DD-PBE0 on HSE06 geometries predicts that the Mg_Si-O_C complex in 4H-SiC (P6_3mc) (4H polytype, charge -1, spin 1/2, on the hexagonal site of C and the quasi-cubic site of Si, about Cs symmetry, nucleus: Mg with 1 O at 2.05 Å and 3 C at 2.07 to 2.10 Å, part of the defect, 3.42 Å from the atom with the most spin) has a quadrupole coupling eQVzz/h of ²⁵Mg of 13.5 MHz and a net spin on the atom (in its Voronoi cell) of 0.003 electrons. r2SCAN on HSE06 geometries predicts that an Ag_Mg center in B1 MgO (charge +1, spin 1, about Oh symmetry, nucleus: Mg with 6 O at 2.06 to 2.11 Å, 4.25 Å from the atom with the most spin, mean of 6 alike) has a quadrupole coupling eQVzz/h of ²⁵Mg of 0.97 MHz and a net spin on the atom (in its Voronoi cell) of 0.009 electrons.